Calculated properties

Formula & Symmetry & System & Theory & Remark & Result \\
\hline
Ru(CO)5 adsorbed on Al-terminated RuAl(100) precovered with 3.1 CH3CH(CH2)CH3 per nm² & - & 1.61 nm² cell & rev-vdW-DF2 & - & shortest bond from adsorbate Ru to surface Al 2.70 Å; shortest bond from adsorbate C to surface Ru 2.06 Å; shortest bond from adsorbate C to surface Al 2.20 Å; shortest bond from adsorbate O to surface Al 1.96 Å; longest Ru-C bond length within the adsorbate 2.11 Å; longest C-O bond length within the adsorbate 1.44 Å \\
otherwise H-passivated Ge(110) surface & - & reaction SnCl3* + H* → SnCl2* + HCl(g) (elimination from an adsorbed fragment; the group's Cl leaves with the other site's H) at two bonded surface atoms (Ge-SnCl3 and Ge-H), cell cross-section 1.36 nm² parallel to the surface & HSE06-D3(BJ)//r2SCAN+rVV10 & not checked against measurements; no saddle was found; the path's product lies well above the lowest & activation barrier 2.04 eV \\
SiO$_{2}$/Si$_{0.5}$Ge$_{0.5}$(001) strained to Si & - & Si dangling bond (backed by two Si and one Ge, a centre of the Pb family) near the interface, 0.9 Å into the Si0.5Ge0.5 from interface 1, total charge 0, reaction: Si-H + H′2 → Si-H′ + HH′ & r2SCAN+rVV10 & one path at one site in one model; the same calculation in HSE06 missed its lab check & energy of the initial state relative to the neutral passivated site alone and H2 in the gas -0.02 eV; energy of the transition state relative to the neutral passivated site alone and H2 in the gas 2.45 eV \\
(001) facet of SnF$_{4}$ & - & ligand transfer F* + Hacac → acac* + HF, which hands acac to a top Sn atom (originally bonded to 6 F), simulation cell with a 1.65 nm² cross-section parallel to the surface & r2SCAN+rVV10 & - & length of the new O-Sn bond in the product 2.02 Å \\
Al$_{3}$Sc & Pm-3m & L1_2 structure, at 8 GPa hydrostatic pressure, shear on (111) along [11-2], other stresses relaxed, stress and strain measured from the pressurized state & DFT-r2SCAN & - & strain enthalpy (at 19.5% shear strain) 123.3 meV/atom; strain enthalpy (at 21% shear strain) 136.6 meV/atom; strain enthalpy (at 21.9% shear strain) 144.3 meV/atom; strain enthalpy (at 22.8% shear strain) 151.9 meV/atom; strain enthalpy (at 24.5% shear strain) 166.0 meV/atom \\
interstitial O near the interface of monoclinic ZrO2(001) on amorphous SiO2 & - & 3.6 Å into the monoclinic ZrO2 from interface 1, bonded to 1 O + 3 Zr at charge +2, bonded to 3 Zr at charge -2 & DFT-HSE06 & one site in one model; its depth differs with its charge & net spin moment (charge state -1) 1 μB; length of the O atom's shortest bond, to Zr (charge state -1) 2.093 Å; intrinsic atomic orbital (IAO) charge of the O atom (charge state -1) -0.63 e; largest Hirshfeld spin of one atom, on O (charge state -1) 0.52 μB \\
4H-SiC & - & Si-site Cd, 4H polytype, charge -1, spin 1/2, on the hexagonal site of Si, about C1 symmetry, nucleus: C with 3 Si at 1.84 to 1.85 Å and 1 Cd at 2.22 Å, with the most spin & r2SCAN on HSE06 geometries & in a test radical the isotropic part was over 25% off the all-electron value & isotropic ¹³C hyperfine coupling a 67.8 MHz; axial ¹³C hyperfine coupling b (A∥ = a + 2b) 42.0 MHz \\
single Co adatom on Al(111) with Mo in a quarter of its top layer & - & - & transition-state theory on r2SCAN+rVV10 with PBEsol's prefactor & not checked against measurements; the adatom is metastable, as it's lower once it enters or rearranges the surface; the adatom is partly embedded, or the surface buckles under it; functionals disagree on its spin; the slab's magnetism may be an artefact; the added element's arrangement is assumed; the prefactor is assumed, and may be tenfold off & rate per path of exchange with a surface atom (25 °C) 5.3e+06 s⁻¹; rate per path of exchange with a surface atom (100 °C) 8.7e+07 s⁻¹; rate per path of exchange with a surface atom (250 °C) 2.1e+09 s⁻¹; rate per path of exchange with a surface atom (400 °C) 1.3e+10 s⁻¹ \\
amorphous HfO2 with 6.7 OH per nm² & - & band of the O-H stretch of hydrogen-bonded OH bonded to two Hf (one mode per cell) at the reacting site before the step O-H* + MoO2Cl2 → O-MoO2Cl* + HCl, 1.2 nm² cell & r2SCAN+rVV10 & such values missed their lab check in r2SCAN+rVV10; one small patch, and a learned potential made the glass; rough for a hydrogen-bonded group & anharmonic wavenumber (Morse estimate) 3313 cm-1 \\
bare (110)-oriented In$_{0.5}$Ga$_{0.5}$As substrate & - & etch step *GaCl + HCl(g) → *GaCl-Cl + H (on 1 As), where Cl is shared with In (HCl splitting its H-Cl bond; once the site has reacted with 1 HCl), computational cell spanning 1.46 nm² in the surface plane & r2SCAN+rVV10 & not checked against measurements; a barrierless path may exist; the alloy is an ordered stand-in; the molecule first splits at other atoms & activation barrier (from an intermediate) 0.52 eV; transition-state energy (relative to the separated reactants) -0.41 eV; reverse barrier (from an intermediate) 0.45 eV \\
otherwise H-covered Si(001)-2×1 with rebonded SB steps & - & reaction CH3* + H* → CH4(g) (recombinative desorption) at the two atoms of the upper terrace's last dimer (Si-CH3 and Si-H), 4.73 nm² cell & HSE06-D3(BJ)//r2SCAN+rVV10 with a CCSD(T) cluster correction & r2SCAN+rVV10 missed its lab check on barriers; a bare dimer is flat rather than buckled in some state & activation barrier 3.09 eV \\
SiH$_{3}$SiHSiH$_{3}$ adsorbed at 13.4 Si nm⁻² precoverage on the Ni-terminated δ-Ni$_{2}$Si(100) surface (axes b<a<c) & - & 1.05 nm² of surface per periodic cell & optB88-vdW//rev-vdW-DF2 & the same calculation in rev-vdW-DF2 missed its lab check on clean surfaces; the surface itself rearranges; a bond is so stretched that an adsorbate may be little more than its pieces; an adsorbed state may be short-lived; the clean surface was searched harder than the layer & change in adsorption energy from the clean surface (positive if weaker) 2.07 eV \\
OH-terminated α-cristobalite SiO$_{2}$(101) with 4.9 single Si-OH groups per nm² & - & band of the antisymmetric C-H stretch of CH3 bonded to C (6 modes per cell) at the reacting site after the step O-HfCl3* + tBuOH → O-HfCl2(OtBu)* + HCl (earlier: HfCl4 binds at O-H and loses Cl as HCl), cell covering 1.6 square nanometres & DFT-PBEsol & such values missed their lab check in r2SCAN+rVV10; the product may have lower forms & harmonic wavenumber (intensity-weighted mean) 3031 cm-1 \\
AlN(0001), with three F for every four top Al atoms & - & etch step *AlF + HF(g) → *AlF-F + H (on 1 N) (HF splitting its H-F bond), at a site with one Al that starts bonded to F at 1.67, N at 1.91, N at 1.93 and N at 1.93 Å, 1.00 nm² cell & r2SCAN+rVV10 & the polar slab has an unscreened field; the saddle covers only a later part of the step; charges from the smooth valence density & Bader charge of the reacting N atom at the transition state -2.31 e; Bader charge of the reacting Al atom at the transition state 2.45 e; Bader charge of the reacting F atom at the transition state -0.80 e; Bader charge of the reacting H atom at the transition state 0.65 e \\
(10-10) facet of LaCl$_{3}$ & - & ligand transfer Cl* + HI → I* + HCl, which hands I to a top La atom (originally bonded to 8 Cl), simulation cell with a 1.96 nm² cross-section parallel to the surface & r2SCAN+rVV10 & this method missed its lab check on barriers; a lower path may exist; the saddle covers only part of the step; the saddle may be that of another motion & activation barrier (from the adsorbed state) 0.74 eV; transition-state energy (relative to the separated reactants) 0.30 eV; reverse barrier (from the adsorbed products) 0.50 eV; overall barrier (largest rise from any state to a later one, desorption included) 0.74 eV \\
shorted FeCAP made of (001)-oriented Pca21 HfO$_{2}$ and Mo(110) electrodes & - & 8 cation planes thick, bcc Mo strained to fit the film, abrupt single-domain model, polarization counted from cubic fluorite, with 1/2 O added and 1/2 H added for each outermost cation at its top interface & TASK on r2SCAN+rVV10 geometries & not checked against measurements & difference between the polarities in the two interfaces' mean electron barrier (polarized up minus down) -0.42 eV \\